Simulation summary

According to TM, a (0001)-oriented surface of SnGe (P63/mmc, no. 194) (H-terminated 7.1 Å slab) has an ionization potential of 4.62 eV.

According to SCAN+rVV10, Pd2In3 (P-3m1, no. 164) has an average DOS within approximately ±0.2 eV of the Fermi level of 0.267 states/eV per atom.

According to HSE06+D3, Mo2S3Te (P2/m, no. 10) has a calculated lowest direct bandgap of 1.706 eV.

At the HSE06 level, a S(Te) center (site 4 of 4) in Mo3VSe4Te4 (P3m1, no. 156) (S doping level: 25%) shows a calculated E_gap (HOMO-LUMO) of 0.157 eV, a net spin magnetisation per cell of 1 μ_B and a largest local magnetic moment (spin contribution) of 1.237 μ_B.

At the HSE06 level, Fe substituting for Ir in SrCa2LaIr (P2/m) (1 in 6) (remark: doubtful) shows a net spin magnetisation per cell of 2.656 μ_B.

According to r2SCAN+D3(BJ), a Pb(Bi) center (5-fold site) in BiAt (C2/m, no. 12) (1 of 12 replaced) (remark: doubtful: the moment doesn't fit the electron count, so bands are partly filled on this k-mesh) has a net spin magnetisation per cell of 0.753 μ_B and a largest local magnetic moment (spin contribution) of 0.212 μ_B.

According to HSE06, a (110)-oriented surface of Sc2PtPd (Fm-3m, no. 225) (13.8 Å slab) has a calculated energy gap of 0.00 eV.

According to WC, a (100)-oriented surface of YTe2 (P4/nmm, no. 129) (19.7 Å slab) (remark: doubtful: it includes the strain energy of another functional's geometry) has a surface formation energy of 0.50 J/m².